DFT results

Formula; Space group; Functional; Result
Pb4SnTe5; C2/m; PBEsol; "Voigt–Reuss–Hill shear modulus 28.04 GPa; Young's modulus E in the Hill approximation 69.69 GPa; Hill-averaged Poisson ratio 0.243; polycrystalline P-wave velocity 3.214 km/s; v_t (polycrystal) 1.873 km/s"
IrNi; P4/mmm, tetragonal; PET-OMAD-S (machine-learned potential); "Voigt–Reuss–Hill shear modulus 140.8 GPa; Young's modulus E in the Hill approximation 362.2 GPa; elastic tensor component C11 488.5 GPa; elastic tensor component C12 195.5 GPa; elastic tensor component C13 210.9 GPa; elastic tensor component C33 353.8 GPa"
CsLiTeO₄; F4̄3m, cubic; PBEsol; "Voigt–Reuss–Hill shear modulus 10.37 GPa; Young's modulus E in the Hill approximation 28.08 GPa; elastic tensor component C11 37.79 GPa; elastic tensor component C12 29.37 GPa; elastic tensor component C44 18.64 GPa"
Ta₃RhPt₂; P4/mmm, tetragonal; PET-OMat-S (machine-learned potential); "Voigt–Reuss–Hill shear modulus 97.24 GPa; Young's modulus E in the Hill approximation 255.5 GPa; elastic tensor component C11 423.8 GPa; elastic tensor component C12 94.79 GPa; elastic tensor component C13 154.3 GPa; elastic tensor component C33 402.5 GPa"